BaCr2Te4 in P21/m by DFT-r2SCAN => energy of formation -0.9 eV per atom
Sc2Ta3Ir5 in Cmcm by DFT-r2SCAN => energy of formation -0.8 eV per atom
SrNbWO6 in Amm2 by DFT-r2SCAN => energy of formation -2.8 eV per atom
cubic PbVO3 in Pm-3m by DFT-r2SCAN => energy of formation -2.1 eV per atom
Ta2Zn4N in P3 by DFT-r2SCAN => energy of formation -0.4 eV per atom
CeOs2 in Fd-3m by DFT-r2SCAN => energy of formation -0.2 eV per atom
MnAlZrO5 in P21/c by r2SCAN+U => energy of formation -3.1 eV per atom
InTi3N3 in P4/nmm by r2SCAN+rVV10 => energy of formation -1.6 eV per atom
TlBa2IrTa2O9 in P-3m1 by DFT-r2SCAN => energy of formation -2.6 eV per atom
Ir2WTe6 in P-1 by r2SCAN+rVV10 => energy of formation -0.2 eV per atom
ZnSnO in P3m1 by r2SCAN+rVV10 => energy of formation -1.1 eV per atom
Ti4Co3Pd9 in P-3m1 by DFT-r2SCAN => energy of formation -0.5 eV per atom
perovskite CaMoO3 by r2SCAN+U => energy of formation -2.6 eV per atom [lab value: formation enthalpy -1238 kJ/mol]
Ba9Nb5Mo7O36 in C2 by DFT-PBEsol => energy of formation -2.7 eV per atom
MnCoB in Pmma by DFT-r2SCAN => energy of formation -0.4 eV per atom
Zn2CrO4 in Fd-3m by r2SCAN+U => energy of formation -1.8 eV per atom
Ho2CrO5 in Pnma by r2SCANh => energy of formation -3.3 eV per atom
ferroferric oxide (Fe3O4) in I41/amd by r2SCAN+U => energy of formation -1.6 eV per atom [lab value: Fe3O4 (magnetite, α, Fd-3m): formation enthalpy -1118.4 kJ/mol (298 K)]
TiCo6Ga in Fm-3m by DFT-PBEsol => energy of formation -0.1 eV per atom
SrY6HfN8 in Fm-3m by DFT-r2SCAN => energy of formation -1.9 eV per atom
RbTlI4 in Pnna by DFT-HSE06 => energy of formation -0.8 eV per atom
Sr2RuIO6 in R-3 by DFT-r2SCAN => energy of formation -1.8 eV per atom
HfVZn2 in P4/nmm by DFT-r2SCAN => energy of formation -0.1 eV per atom
VWN3 in Pmc21 by DFT-r2SCAN => energy of formation -0.8 eV per atom